Simulation summary

* Zn2Cd4Se3Te3 in Cm, no. 8: TASK calculated smallest direct gap 1.784 eV
* Ti5Pb in Cmmm, no. 65, +1% biaxial strain parallel to (001): EAM (force field) (remark: doubtful: it relaxed to a cell whose proportions differ from the given one's by over 8%) volume 20.9 Å³/atom
* Ag4In4Se5S3 in P1, +1% biaxial strain in the (001) plane: PET-OMat-S (machine-learned potential) energy relative to the unstrained cell 1.106 meV/atom, mean in-plane stress, positive in tension 0.652 GPa
* SiGe3 in Imm2: r2SCAN calculated smallest direct gap 0.379 eV
* Ag8Cd in I4/mmm, no. 139: r2SCAN density of states within about 0.2 eV of the Fermi level 0.284 states/eV per atom
* NbMoCo10 in P312, no. 149, at a pressure of 1.5 GPa: r2SCAN volume 11.5 Å³/atom
* CdV2O4 in Cmcm, no. 63: HSE06 (remark: not the ground state; doubtful: it relaxed to a cell whose proportions differ from the given one's by over 8%) calculated band gap 2.25 eV
* Fe2InSi in P4/mmm, no. 123, magnetic moments reversed on every other (100) plane: r2SCAN net moment 0.00 μB/atom